DFT results

YLiSe2 (R-3m, no. 166); DFT-r2SCAN; volume: 23 Å³ per atom
Sc6C2O3 (C2/m); DFT-r2SCAN; shear modulus: 109 GPa; Young's modulus: 263 GPa
Cd4Au4K5 (I4/m, no. 87); r2SCAN, harmonic; root-mean-square displacement of Au along one axis at 298 K by r2SCAN: 0.169 Å
HfTe5 (Cmcm, no. 63); r2SCAN+D4; net moment: 0.0 μB per atom
LaCo2B2 (I4/mmm); phonons alone in r2SCAN, at 300 K; mean free path of electrons at 300 K in r2SCAN, with any correction for spin-orbit coupling: 6.9 nm; phonon-limited resistivity at 300 K in r2SCAN, with any correction for spin-orbit coupling: 23.23 μΩ cm
orthorhombic SnTi3; DFT-PBEsol; computed band gap: 0.0 eV
V4SiC2 (Cmcm); anisotropic Eliashberg theory in r2SCAN; superconducting temperature by anisotropic Eliashberg theory in r2SCAN, with any correction for spin-orbit coupling: 0.3 K
Al5Ir2Ac (Immm, no. 71); r2SCAN+rVV10; net moment: 0.0 μB per atom
ZrTm4N5 (C2/m, no. 12); DFT-r2SCAN; bulk modulus: 204 GPa
Ag2TeS2 (C2/m, no. 12); r2SCAN+rVV10; volume: 22 Å³ per atom
ordered Cd0.25Zn0.75O (P-43m, no. 215); strained cells' levels (r2SCAN, without spin-orbit coupling); electrons' deformation potential: 2.9 eV
CaCrO3 (Pnma); DFT-r2SCAN; energy of formation: -2.7 eV per atom
Ni3GeS4 (C2, no. 5); DFT-r2SCAN; energy of formation: -0.4 eV per atom
W2SnO8 (P2/c, no. 13); DFT-HSE06; net moment: 0.0 μB per atom
V2Ca2O7 (P-1, no. 2); DFT-r2SCAN (remark: without LO-TO splitting); top optical phonon: 963 cm⁻¹
MoSc2O6 (P4_2/mnm, no. 136); r2SCAN+U; density: 4.45 g/cm³; energy above competing phases: 44 meV/atom